DFT results

Within DFT-r2SCAN, Pt on GaP(001) is found to have an areal energy density of the interface of -0.67 J/m^2.
TaIr on AlAs(001) was studied in DFT-r2SCAN, where its areal energy density of the interface equals 1.30 J/m^2.
a C₄₉-TiSi₂/Si(111) Schottky junction, with interfacial Y was studied in DFT-r2SCAN, where its areal energy density of the interface equals 0.91 J/m^2.
Within DFT-r2SCAN, a ScAs/AlGaSb₂(001) Schottky junction is found to have an areal energy density of the interface of 0.93 J/m^2.
Within DFT-r2SCAN, a Ti₃Rh₅/SiGe(110) Schottky junction is found to have an areal energy density of the interface of -0.05 J/m^2.
Within DFT-r2SCAN, Ni5Ga3 on AlGaAs2(001) is found to have an areal energy density of the interface of 1.18 J/m^2.
Within DFT-r2SCAN, a Hf₅Si₃/Si(111) Schottky junction, with interfacial Y is found to have an areal energy density of the interface of 0.64 J/m^2.
a ZrIr₃/InP(100) Schottky junction was studied in DFT-r2SCAN, where its areal energy density of the interface equals 0.12 J/m^2.